When a (001)-oriented surface of niobium chromium telluride (NbCrTe5) (P2_1/m) (20.1 Å film) is calculated with HISS (remark: doubtful: it includes the strain energy of another functional's geometry), the surface energy is 0.37 J/m².